Pd2Ni2Zn3 (110) (R-3m, no. 166), film thickness 10.5 Å; mBEEF; D(E) averaged from about 0.2 eV below to about 0.2 eV above E_F 0.463 states/eV per atom
RhCu3Al6 (11-20) (P3m1, no. 156), film thickness 8.3 Å; SG4 (remark: doubtful); D(E) averaged from about 0.2 eV below to about 0.2 eV above E_F 0.303 states/eV per atom
ScZrRuCo (P4mm), (110) surface, 4.5 Å film; HSE06; D(E) averaged from about 0.2 eV below to about 0.2 eV above E_F 0.331 states/eV per atom; spin polarization near E_F -8.14 %
LaNi2Ga (P63/mmc), (10-10) surface, 3.6 Å film; HSE06; D(E) averaged from about 0.2 eV below to about 0.2 eV above E_F 0.607 states/eV per atom